Simulation summary

compound, symmetry, theory, result
Tl2Sn3S6, "C2/m, monoclinic", r2SCAN+rVV10, theoretical electronic band gap 0.00 eV
BaMnCm2S5, "I4/mcm, tetragonal", r2SCAN shifted to the HSE06 gap, refractive index in the long-wavelength limit 2.63; high-frequency relative permittivity 6.91; refractive index n (λ = 589 nm) 2.87; optical anisotropy Δn in the long-wavelength limit 0.016; Δn at 589 nm 0.027; threshold energy for direct absorption of 1 per micrometer 2.42 eV